Simulation summary

* Al₂O₃ (0001) (corundum type) covered by V (110): r2SCAN+rVV10 equilibrium interface separation deq 1.92 Å
* MoSi₂ (001)/CoSi (100) stack: r2SCAN+rVV10 interface separation energy 3.95 J m⁻², closest atomic contact across the interface 2.16 Å, contact potential difference V_CPD 0.04 eV